{"compound": "BaCrP2O7", "space_group": "P-1", "method": "r²SCAN+U shifted to the HSE06 gap", "index of refraction at 13° to the b-axis for a wavelength of 589 nm": 1.67, "principal index of refraction at λ = 589 nm with vibration direction 23° from c": 1.68, "refractive index at 589 nm for light polarized at 20° to a": 1.69}
{"compound": "ScCo2B2", "space_group": "I4/mmm", "method": "DFT-r2SCAN", "formation energy from the elements [eV atom⁻¹]": -0.56}
{"compound": "lithium titanium vanadium selenide LiTiVSe4", "space_group": "Cm", "method": "DFT-r2SCAN", "V_zz(Li) [×10²¹ V/m²]": 0.02, "V_zz(Ti) [×10²¹ V/m²]": -1.85, "EFG asymmetry (Ti)": 0.04, "magnitude of the Ti quadrupole coupling constant [MHz]": 11.1, "position of the highest-frequency peak in the titanium NQR spectrum [MHz]": 2.37, "V_zz(V) [×10²¹ V/m²]": -5.97}
{"compound": "K2CmF7", "space_group": "C2/c", "method": "r²SCAN shifted to the HSE06 gap", "calculated optical absorption onset relative to E_g [eV]": 0.01, "E_onset (direct absorption, α = 10/μm) [eV]": 1.06, "α at 589 nm (direct transitions only) [per μm]": 15, "maximum theoretical PV efficiency for a 0.5-micrometer-thick absorber (direct absorption only) [%]": 31.1}
{"compound": "cadmium zinc telluride CdZnTe2", "space_group": "R3m", "method": "r²SCAN+rVV10 shifted to the HSE06 gap", "static refractive index n(0)": 2.71, "ε_inf": 7.36, "refractive index at 589 nm": 3.03, "long-wavelength Δn": 0.023, "Δn(589 nm)": 0.077, "E_onset (direct absorption, α = 1/μm) [eV]": 1.78}
{"compound": "Fe3IBr7", "space_group": "P1", "method": "r²SCAN+U+rVV10", "number of electrons in occupied 3d states per Fe atom": 6.0, "occupied Fe 3d band center relative to the valence band maximum [eV]": -5.24, "number of electrons in occupied 5p states per I atom": 5.2, "occupied I 5p band center relative to the valence band maximum [eV]": -2.13, "number of electrons in occupied 4p states per Br atom": 5.5, "occupied Br 4p band center relative to the valence band maximum [eV]": -2.04}
{"compound": "Ti4Cr2C3P3", "space_group": "C2/c", "method": "DFT-r2SCAN", "electronic density of states at the Fermi level N(E_F) [per eV per atom]": 0.42}
{"compound": "chromium rhodium titanium oxide CrRhTiO6", "space_group": "P4_2nm", "method": "r²SCAN+U", "orbital-resolved DOS at E_F for Cr 3d (eV⁻¹ per Cr atom)": 0.28, "orbital-resolved DOS at E_F for Rh 4d (eV⁻¹ per Rh atom)": 0.49, "orbital-resolved DOS at E_F for Ti 3d (eV⁻¹ per Ti atom)": 0.086, "orbital-resolved DOS at E_F for O 2p (eV⁻¹ per O atom)": 0.11}
{"compound": "yttrium platinum silicide YPtSi", "space_group": "I4_1md", "method": "DFT-r2SCAN", "unscreened Drude plasma frequency ħω_p [eV]": 4.40, "smallest principal Drude plasma energy ħω_p [eV]": 4.06, "ħω of the lowest plasmon [eV]": 15.69, "Q_LSP (−ε′/ε″) at 633 nm": 0.56, "α_s (opaque sample) [%]": 43, "T_lum (film thickness 10 nm) [%]": 42}
{"compound": "rubidium cadmium nickel fluoride Rb3Cd2NiF9", "space_group": "P-3m1", "method": "r²SCAN+U", "number of electrons in occupied 2p states per F atom": 5.8, "occupied F 2p band center relative to the valence band maximum [eV]": -2.34}
{"compound": "silver bismuth sulfide AgBi2S4", "space_group": "Fd-3m", "method": "r²SCAN+rVV10", "reflectivity (450 nm) [%]": 37, "reflectivity (550 nm) [%]": 33, "reflectivity (633 nm) [%]": 31, "reflectivity (650 nm) [%]": 30}
{"compound": "AcMg3P3", "space_group": "R-3", "method": "r²SCAN+rVV10", "VB1–VB2 splitting [eV]": 0.02}